compound	space group	case	method	result
Ni5Rh3	#119	-	rMS-RPBEl	density of states within about 0.2 eV of the Fermi level 1.322 states/eV per atom; spin polarisation near the Fermi level -29.08 %; largest spin moment on one atom 0.826 μB
AgCO3	#167	under biaxial strain of +3% in the (0001) plane	DFT (r2SCAN)	density of states within about 0.2 eV of the Fermi level 0.472 states/eV per atom; energy relative to the unstrained cell 7.399 meV/atom; mean in-plane stress, positive in tension 3.667 GPa
NbW6Ta	#123	-	DFT (PBEsol)	density of states within about 0.2 eV of the Fermi level 0.384 states/eV per atom; shear modulus (Hill average) 127.2 GPa; Young's modulus (Hill average) 333.1 GPa; elastic constant C11 458.7 GPa; elastic constant C12 222.0 GPa; elastic constant C13 189.6 GPa
CdSr2RhO5	Immm	-	DFT (r2SCAN)	density of states within about 0.2 eV of the Fermi level 0.285 states/eV per atom
TiTe3	#123	-	BLYP	density of states within about 0.2 eV of the Fermi level 0.799 states/eV per atom; mean Fermi velocity 5.058 10⁵ m/s; spin polarisation near the Fermi level 53.51 %; largest spin moment on one atom 1.595 μB
Ag2CoNiAl4	P4mm	on the lattice of Ru2CoNiAl4	PBEsol+SOC	density of states within about 0.2 eV of the Fermi level 0.329 states/eV per atom; largest spin moment on one atom 0.548 μB; largest orbital moment on one atom, in size 0.024 μB
Pt2NiRu3	R3m	on the lattice of Pt2NiAl3	DFT (r2SCAN)	density of states within about 0.2 eV of the Fermi level 1.130 states/eV per atom
RuNi	#221	in the NiCu lattice	r2SCAN+SOC	density of states within about 0.2 eV of the Fermi level 0.926 states/eV per atom; largest spin moment on one atom 0.003 μB